Simulation summary

compound	space group	theory	interband contribution to ε2 at 0.5 eV	interband contribution to ε2 at 0.75 eV	interband contribution to ε2 at 1 eV	interband contribution to ε2 at 1.25 eV	interband contribution to ε2 at 1.5 eV	interband contribution to ε2 at 2 eV
YAuSi	Pmmm	r2SCAN	20	19	18	16	14	13